First-principles data

2H-WSe2 (space group P63/mmc), Ni on W's site by HSE06 → nearest-neighbour distance dNN of Ni (neighbour: Se), charge +1 2.31 Å, distance of the Ni atom from the lattice site, charge +1 0.57 Å, nearest-neighbour distance dNN of Ni (neighbour: Se), charge 0 2.30 Å, distance of the Ni atom from the lattice site, charge 0 0.61 Å, nearest-neighbour distance dNN of Ni (neighbour: Se), charge -1 2.30 Å, distance of the Ni atom from the lattice site, charge -1 0.62 Å
hexagonal cadmium selenide, interstitial Ni atom by HSE06 → nearest-neighbour distance dNN of Ni (neighbour: Se), charge +2 2.38 Å, nearest-neighbour distance dNN of Ni (neighbour: Se), charge +1 2.34 Å